Calculated properties

compound, symmetry, case, expt., theory, remark, result
Y2TaNbO7N, "P1, triclinic", far pair, -, PBE0, doubtful, calculated width of the largest electronic gap close to E_F 2.602 eV
germanium(II) telluride, "Pnma, orthorhombic", "(001) surface plane, 6.4 Å film", "GeTe (R3m): electron affinity 4.2 eV (2e+20 carriers per cm³, from Al-Al2O3-GeTe junction, tunnelling)", PBEsol, -, E_vac − E_CBM 4.22 eV
magnesium metagermanate, "C2/m, monoclinic", -, -, PBE, -, effective mass of electrons 0.31 m_0
NbWC2, "P4/mmm, tetragonal", -, -, PBEsol, -, bulk modulus K 356 GPa
Hf2Ti2C3N, "R-3m, rhombohedral", "(11-20) surface plane, 4.7 Å film", -, LDA, -, E_vac − E_F 3.73 eV
rutile titanium(IV) oxide, "P42/mnm, tetragonal", "(001) surface plane, 5.9 Å film", "TiO2 (rutile, P42/mnm): electron affinity 4 eV", LDA, -, E_vac − E_CBM 4.56 eV
InAlSbAs, "Pmn21, orthorhombic", -, -, PBE, -, E_f -0.23 eV atom⁻¹
HfZrN2, "P-6m2, hexagonal", "point defect H_i⁰, 36-atom cell", -, PBE, -, average DOS within approximately ±0.4 eV of the Fermi level 0.229 states/eV per atom
RuIr, "P-6m2, hexagonal", "(11-20) surface plane, 8.2 Å film", -, PBE, -, ⟨d_NN⟩ 2.595 Å; film thickness (nucleus to nucleus) 6.598 Å; minimum distance between any two atoms 2.587 Å
Ta2WCN2, "Amm2, orthorhombic", -, -, LDA, doubtful, average DOS within approximately ±0.4 eV of the Fermi level 0.135 states/eV per atom
HfGeTe4, Cmc21, "(110) surface, 11.5 Å film", -, PET-OMat-S (machine-learned potential), -, γ_surf 0.50 J/m2
TaNb5N6, "P-6m2, hexagonal", -, -, r²SCAN, -, average DOS within approximately ±0.4 eV of the Fermi level 0.111 states/eV per atom